Simulation summary

Sc4Cu3Ag (Pmmm) | r2SCAN | reflectance at 450 nm: 31 % | reflectance at 550 nm: 36 % | reflectance at 633 nm: 46 % | reflectance at 650 nm: 48 %
CaLaPt5Ge2 (P4/mmm) | r2SCAN | reflectance at 450 nm: 55 % | reflectance at 550 nm: 62 % | reflectance at 633 nm: 64 % | reflectance at 650 nm: 64 %
MgHf2Zn6 (P6/mmm) | r2SCAN | reflectance at 450 nm: 52 % | reflectance at 550 nm: 56 % | reflectance at 633 nm: 57 % | reflectance at 650 nm: 57 %
Y2RhZn6 (P-3m1) | r2SCAN | reflectance at 450 nm: 58 % | reflectance at 550 nm: 56 % | reflectance at 633 nm: 61 % | reflectance at 650 nm: 62 %
Sr2GaGeAs (P21/m) | r²SCAN+rVV10 | reflectance at 450 nm: 38 % | reflectance at 550 nm: 38 % | reflectance at 633 nm: 37 % | reflectance at 650 nm: 37 %
ordered MoAs0.5P1.5 (Cm) | r2SCAN | reflectance at 450 nm: 48 % | reflectance at 550 nm: 48 % | reflectance at 633 nm: 48 % | reflectance at 650 nm: 47 %
Rh5PdZn6 (Cmmm) | r2SCAN | reflectance at 450 nm: 52 % | reflectance at 550 nm: 52 % | reflectance at 633 nm: 51 % | reflectance at 650 nm: 51 %
LuRhAl (Pnma) | r2SCAN | reflectance at 450 nm: 57 % | reflectance at 550 nm: 50 % | reflectance at 633 nm: 56 % | reflectance at 650 nm: 57 %